Task: estimate the PBEsol on HSE06 geometries result for Ti on Zr's site in monoclinic ZrO2 in P21/c (charge +2, spin 1, about C1 symmetry, nucleus: Zr with 7 O at 2.02 to 2.33 Å, 2.33 Å from the atom with the most spin) (remark: hardly checked against measurements for such a metal; a lower, rearranged state exists; the isotropic part is numerically unsure by about 3 MHz; the isotropic part lacks core polarization).
Answer: isotropic ⁹¹Zr hyperfine coupling a 6.90 MHz

Q: What does DD-PBE0 on HSE06 geometries give for a F–vacancy defect pair ($\mathrm{F_{O}}$–$\mathrm{Va_{O}}$) in HZO (HfZrO$_{4}$) in Pc (polar orthorhombic phase, Hf and Zr in alternate (001) planes, charge 0, spin 1/2, on the O site with 2 Hf and 1 Zr at a mean 2.11 Å and the O site with 2 Hf and 2 Zr at a mean 2.19 Å, about C1 symmetry, nucleus: Zr with 6 O at 2.07 to 2.25 Å, with the most spin) (remark: hardly checked against measurements for such a metal; much of the isotropic part may be the PAW potential's error; the isotropic part is numerically unsure by about 3 MHz; the orbital term is left out, and may be large; the isotropic part lacks core polarization)?
A: The isotropic ⁹¹Zr hyperfine coupling a is 28.3 MHz.